Calculations on MgCu2O4 (I41/a) with PBEsol yield a lowest zone-centre optic mode frequency (negative when imaginary) of 137.1 1/cm, an average lattice thermal conductivity at 300 K of 6.459 W/m-K, an in-plane (⊥ c) lattice thermal conductivity at 300 K of 6.606 W/m-K, a phonon thermal conductivity along the c-axis at 300 K of 6.163 W/m-K and a lattice thermal conductivity (κ_xx + κ_yy + κ_zz)/3 at 300 K with one isotope per element of 6.516 W/m-K.
Calculations on Co2ZrGe2 (#139) with r2SCAN yield a lowest zone-centre optic mode frequency (negative when imaginary) of 139.4 1/cm.
Calculations on MgYAu2Ga2 (#164) with PET-OMat-S (machine-learned potential) yield a lowest zone-centre optic mode frequency (negative when imaginary) of 24.25 1/cm.
With MACE-MPA-0 (machine-learned potential), we obtain for BaPb2 (#164) a lowest zone-centre optic mode frequency (negative when imaginary) of 75.87 1/cm.